Simulation summary

With HSE06, we obtain for the vacancy-Y pair (Va<sub>N</sub>–Y<sub>Al</sub>) in 2H-AlN (charge 0, spin 1/2, about Cs symmetry, nucleus: N with 4 Al at 1.92 to 1.93 Å and 1 Y at 2.85 Å, 2.85 Å from the atom with the most spin) a ¹⁴N isotropic hyperfine coupling constant of 22.1 MHz, a dipolar hyperfine coupling T of ¹⁴N (A∥ = A<sub>iso</sub> + 2T) of 2.31 MHz, an e²Qq/h (¹⁴N) of 0.34 MHz, an asymmetry parameter of the electric-field-gradient (EFG) tensor of 0.15, a site spin magnetisation (Voronoi-cell integration) of 0.054 electrons and a s-orbital spin population in the atom's PAW sphere of 0.007 electrons.